Computed values

Task: estimate the PET-OMat-S (machine-learned potential) result for orthorhombic InAlPSb [Pmm2].
Answer: frequency of the highest optical mode at Γ in the computed cell 387.6 cm^-1

Task: estimate the PBEsol result for a substitutional B impurity (B$_{\mathrm{Al}}$) (site 1 of 2) in dhcp aluminium (+2% (0001) epitaxial strain, dopant fraction 1/36).
Answer: energy of substitution 1.9 eV